First-principles data

At the r2SCAN-D4//ωB97X-D3(BJ) level, gaseous MnCp(CO)(N2)⁻ (doublet, anion of: carbonyl(cyclopentadienyl)(dinitrogen)manganese) (remark: the quartet is spin-contaminated, so the true gap may differ much) shows an electronic spin-state splitting E$_{quartet}$ − E$_{doublet}$ of 0.90 eV.
According to r2SCAN-D4//ωB97X-D3(BJ), gaseous Ni(Me-amd)2⁺ (doublet, cation of: bis(N,N'-dimethylacetamidinato)nickel) has an electronic spin-state splitting E$_{quartet}$ − E$_{doublet}$ of 0.99 eV.